rev-vdW-DF2 predicts that HCOOH coadsorbed with acac on Rh(111) (acac preadsorbed at 1.3 nm⁻²) (1.57 nm² cell, acac: acetylacetonate) has a minimum adsorbate–surface O–Rh distance of 2.27 Å, a r_max(O–C), adsorbate-internal bonds of 1.29 Å, a C–H bond distance in the adsorbate of 1.11 Å and an O–H bond distance in the adsorbate of 1.08 Å.